With HSE, we obtain for a neutral calcium-on-barium antisite defect (CaBa) in CaBaN4 (space group #5) (24-atom host supercell, chemical potentials taken from the elemental phases) (remark: doubtful: it includes the strain energy of another functional's geometry) a defect formation energy of 0.32 eV. Calculations on the (11-20) surface plane of Ni3GeSi (space group #187) (d_slab = 5.7 Å) with GGA-PBEsol yield an E_vac − E_F of 4.90 eV. Calculations on the neutral lead self-interstitial (Pb_i) in Cd5PbS2Se4 (space group #8) (36-atom host supercell, chemical potentials taken from the elemental phases) with HSE yield a defect formation energy of 2.01 eV. Calculations on the (0 1 0) surface plane of tungsten diarsenide (space group #36) (d_slab = 11.7 Å) with HSE yield an E_vac − E_F of 4.92 eV. Calculations on N substituting for O (site 2 of 3) in Pb3Hf2SnO9 (space group P3m1) (1 in 18) with TASK yield a net μ_spin per cell of 1.01 μB and a largest atomic spin magnetic moment of 0.590 μB. With GGA-PBEsol, we obtain for Au3Pd4Ta2 (space group #12) a D(E) averaged from about 0.2 eV below to about 0.2 eV above E_F of 0.324 states/eV per atom, an isotropic shear modulus μ (Hill approximation) of 81.94 GPa, a Young's modulus E in the Hill approximation of 219.0 GPa, a ν_VRH of 0.336, a polycrystalline P-wave velocity of 4.524 km/s and a v_t (polycrystal) of 2.247 km/s. With vdW-DF2, we obtain for cadmium-site zinc (ZnCd) (site 4 of 5) in HgCd5Se6 (space group #8) (substitution level 1/15) a calculated energy gap between occupied and unoccupied states of 0.087 eV. Calculations on copper-site tantalum (TaCu) in khatyrkite (CuAl2) (25% Ta doping) with HISS+SOC yield a D(E) averaged from about 0.4 eV below to about 0.4 eV above E_F of 0.298 states/eV per atom. Calculations on Co substituting for Ni (site 1 of 2) in Hf2TiPd2Ni2Sb4 (space group P1) (1 in 6) with r²SCAN yield a ΔE_sub of 0.45 eV. With GGA-PBEsol, we obtain for SbRh3 (space group #221) a D(E) averaged from about 0.4 eV below to about 0.4 eV above E_F of 0.795 states/eV per atom. Calculations on an atomically thin sheet of Ga2In4Te3Se3 (space group #8) (1 ML) with PET-OMat-S+D3(BJ) (machine-learned potential) yield an energy of cleavage of 0.32 J m-2. Calculations on the (1 1 0) surface plane of Pt5V4Nb (space group #123) (d_slab = 7.6 Å) with HSE yield an E_vac − E_F of 4.73 eV. Calculations on aluminum-site manganese (MnAl) in B2 cobalt monoaluminide (substitution level 1/16) with MS-PBEl yield a D(E) averaged from about 0.4 eV below to about 0.4 eV above E_F of 0.376 states/eV per atom, a near-E_F spin polarization of 47.23 %, a net μ_spin per cell of 5.916 μB and a largest atomic spin magnetic moment of 3.400 μB. Calculations on strontium-site sodium (NaSr) in AuSrSbSe3 (space group #11) (substitution level 1/4) with r2SCAN+SOC yield a D(E) averaged from about 0.4 eV below to about 0.4 eV above E_F of 0.140 states/eV per atom. Calculations on a neutral Se vacancy in Y4SiSeS2 (space group P2/m) (32-atom cell) with rev-vdW-DF2 yield a D(E) averaged from about 0.4 eV below to about 0.4 eV above E_F of 0.350 states/eV per atom. Calculations on Sn2Ge4Te7 (space group #166) with r2SCAN+rVV10 yield a unit cell dimension a of 4.179 Å and a lattice parameter c of 74.31 Å. With r²SCAN, we obtain for a neutral Y-on-Ga antisite in Y3CuGa2Al3 (space group P31m) (27-atom cell) an average outward displacement of the defect's nearest neighbors of 0.111 Å and a largest displacement magnitude among host-lattice atoms of 0.191 Å. Calculations on tin-site antimony (SbSn) in SnPtRuSc (space group #119) (substitution level 1/8) with r²SCAN yield a ΔE_sub of 0.28 eV. Calculations on carbon-site boron (BC) in KC (space group #142) (substitution level 1/16) with N12 yield a net μ_spin per cell of 1 μB and a largest atomic spin magnetic moment of 0.333 μB. Calculations on PbNa2I4 (space group #65) with PET-OMat-S (machine-learned potential) yield an enthalpy of formation of -1.14 eV per atom. Calculations on Ni6Rh3Co3Zr4 (space group #69) with PET-OMat-S (machine-learned potential) yield a v_t (polycrystal) of 3.078 km/s and an elastic Debye temperature θ_D of 426.8 K. Calculations on Al3TiN4 (space group #139) with GGA-PBEsol yield a D(E) averaged from about 0.2 eV below to about 0.2 eV above E_F of 0.278 states/eV per atom. Calculations on a neutral vacancy on the zirconium sublattice (VZr) (site 4 of 4) in Zr4HfSe7Te3 (space group #156) (45-atom simulation cell) with rVV10 yield a D(E) averaged from about 0.4 eV below to about 0.4 eV above E_F of 0.398 states/eV per atom. Calculations on Sn substituting for Zr (site 4 of 4) in Zr5Te6 (space group P-3m1) (1 in 15) with HSE (remark: doubtful: it includes the strain energy of another functional's geometry) yield a ΔE_sub of 2.76 eV. Calculations on the (001) surface of IrCo2 (space group C2/m) (17.5 Å film) with GAM yield a D(E) averaged from about 0.2 eV below to about 0.2 eV above E_F of 1.039 states/eV per atom, a near-E_F spin polarization of -57.38 % and a largest atomic spin magnetic moment of 1.993 μB. Calculations on Zn substituting for Cr in KCrS2 (space group R3m) (1 in 7) with PBEsol+DMFT yield a max. long-lived d moment (PM state) of 3.060 μB and a maximum equal-time d-shell moment of 3.284 μB. With optPBE-vdW, we obtain for a neutral vacancy on the barium sublattice (VBa) in CuIrBa2O6 (space group #87) (30-atom simulation cell) (remark: not the ground state; doubtful: the run may have ended in a false, metastable or unconverged electronic or spin state) a D(E) averaged from about 0.4 eV below to about 0.4 eV above E_F of 0.784 states/eV per atom, a near-E_F spin polarization of 7.77 %, a net μ_spin per cell of 2.095 μB and a largest atomic spin magnetic moment of 0.428 μB. With GGA-PBEsol, we obtain for Zn8Ta (space group #139) (remark: without LO-TO splitting) a maximum zone-center phonon frequency (no LO-TO splitting) of 197 1/cm. Calculations on the (0001) surface plane of InCa3N3 (space group #176) (d_slab = 7.5 Å) with HSE yield a CBM depth below vacuum of 2.71 eV. Calculations on ZrTa2WC4 (space group I-4m2) with LDA+SOC yield a D(E) averaged from about 0.4 eV below to about 0.4 eV above E_F of 0.374 states/eV per atom. Calculations on GaZn3Y4 (space group #166) with r²SCAN yield a D(E) averaged from about 0.4 eV below to about 0.4 eV above E_F of 0.690 states/eV per atom. Calculations on Se substituting for P in ZnSnPSb (space group Cc) (1 in 8) with HSE yield a calculated width of the largest electronic gap close to E_F of 0.534 eV and a calculated energy gap between occupied and unoccupied states of 0.000 eV.